| Crystal | Theory | Remark | Reaction energy (electronic) [eV] | Reaction Gibbs energy at 200 °C with all gaseous species at partial pressures of 1 bar [eV] | Reaction Gibbs energy at 300 °C with all gaseous species at partial pressures of 1 bar [eV] | Reaction Gibbs energy at 400 °C with all gaseous species at partial pressures of 1 bar [eV] |
|---|---|---|---|---|---|---|
| the reaction 2 RhH(PF3)4(g) + 9 Al(CH3)3(g) + 7/2 H2(g) → Rh2Al9(s) + 8 PF3(g) + 18 CH3(g) + 9 CH4(g) | r2SCAN+rVV10//rev-vdW-DF2 | this method missed its lab check, putting depositions too far uphill | 22.60 | 8.84 | 6.24 | 3.71 |